Calculated properties

| Compound | Space group | Functional | Remark | Result |
|---|---|---|---|---|
| Nd2FeCo17Si8 | #69 | r2SCAN meta-GGA | - | elongation of the equilibrium shape 1.018; flatness of the equilibrium shape 1.01; mean surface energy of the equilibrium shape 2.14 J/m²; formation energy of a 5 nm particle -0.180 eV per atom; sphericity of the equilibrium shape 0.97 |
| CuIn3Sb2Te2 | #115 | r²SCAN+rVV10 | - | elongation of the equilibrium shape 1; flatness of the equilibrium shape 1.43; share of the equilibrium shape on its main form of face 40 %; mean surface energy of the equilibrium shape 0.49 J/m²; formation energy of a 5 nm particle -0.128 eV per atom; sphericity of the equilibrium shape 0.92 |
| Sc3Sn | #194 | r2SCAN meta-GGA | - | elongation of the equilibrium shape 1.036; flatness of the equilibrium shape 1; mean surface energy of the equilibrium shape 1.18 J/m²; formation energy of a 5 nm particle -0.297 eV per atom; sphericity of the equilibrium shape 0.95 |
| Sr6Ge2O | #14 | r²SCAN+rVV10 | - | elongation of the equilibrium shape 1.04; flatness of the equilibrium shape 1.08; share of the equilibrium shape on its main form of face 28 %; mean surface energy of the equilibrium shape 0.61 J/m²; formation energy of a 5 nm particle -0.906 eV per atom; sphericity of the equilibrium shape 0.918 |
| TbScGe | #139 | r2SCAN meta-GGA | - | elongation of the equilibrium shape 1; flatness of the equilibrium shape 1.218; mean surface energy of the equilibrium shape 1.15 J/m²; formation energy of a 5 nm particle -0.630 eV per atom; sphericity of the equilibrium shape 0.92 |
| BaLa5Se8 | #82 | r²SCAN+rVV10 | - | elongation of the equilibrium shape 1.02; flatness of the equilibrium shape 1; mean surface energy of the equilibrium shape 0.78 J/m²; formation energy of a 5 nm particle -2.186 eV per atom; sphericity of the equilibrium shape 0.97; share of the equilibrium shape on {001} 5.6 % |
| ThB12 | Fm-3m | r2SCAN meta-GGA | - | elongation of the equilibrium shape 1; flatness of the equilibrium shape 1; mean surface energy of the equilibrium shape 2.72 J/m²; formation energy of a 5 nm particle -0.083 eV per atom; sphericity of the equilibrium shape 0.99 |
| Y4TeS2 | #166 | r²SCAN+D4 | - | elongation of the equilibrium shape 1.1; flatness of the equilibrium shape 1; mean surface energy of the equilibrium shape 0.76 J/m²; formation energy of a 5 nm particle -1.572 eV per atom |
| double perovskite LiBa2ReO6 | #225 | r2SCAN meta-GGA | - | elongation of the equilibrium shape 1; flatness of the equilibrium shape 1; share of the equilibrium shape on its main form of face 56 %; mean surface energy of the equilibrium shape 0.673 J/m²; formation energy of a 5 nm particle -2.518 eV per atom; sphericity of the equilibrium shape 0.91 |
| Mo2FeB2 | #127 | r2SCAN meta-GGA | - | elongation of the equilibrium shape 1; flatness of the equilibrium shape 1; mean surface energy of the equilibrium shape 3.138 J/m²; formation energy of a 5 nm particle -0.191 eV per atom; sphericity of the equilibrium shape 0.95 |
| α-Eu2Mo3O12 | - | r2SCAN meta-GGA | with most of the surface rearranged | elongation of the equilibrium shape 1.21; flatness of the equilibrium shape 1.08; share of the equilibrium shape on its main form of face 33 %; mean surface energy of the equilibrium shape 0.527 J/m²; formation energy of a 5 nm particle -2.458 eV per atom; sphericity of the equilibrium shape 0.92 |
| Sc4Sb3Se | Cmmm | r²SCAN+rVV10 | - | elongation of the equilibrium shape 1.07; flatness of the equilibrium shape 1; mean surface energy of the equilibrium shape 0.687 J/m²; formation energy of a 5 nm particle -1.154 eV per atom; sphericity of the equilibrium shape 0.81 |